Simulation summary

| crystal | system | method | sphere-integrated magnetic moment on the SiHO fragment after 8.19 fs [μ_B] | sphere-integrated magnetic moment on the SiHO fragment after 17.11 fs [μ_B] | sphere-integrated magnetic moment on the SiHO fragment after 29.11 fs [μ_B] | sphere-integrated magnetic moment on the SiHO fragment after 42.61 fs [μ_B] | sphere-integrated magnetic moment on the SiHO fragment after 57.61 fs [μ_B] | sphere-integrated magnetic moment on the SiHO fragment after 74.11 fs [μ_B] |
|---|---|---|---|---|---|---|---|---|
| Si0.5Ge0.5(100)-2×1:H (one per dimer atom) + O (1.6 per nm²) | recoil ejection of SiHO from the surface, E_kick = 10.34 eV away from the surface along its normal, on SiHO as a whole incl. bridging ligands, single run, 2 Si-Ge and 1 O-Si anchoring bonds, Si 1.36 Å below the topmost atom, 1.22 nm² cell, 0 K | r2SCAN molecular dynamics | 0.00 | 0.00 | 0.00 | 0.05 | 0.14 | 0.32 |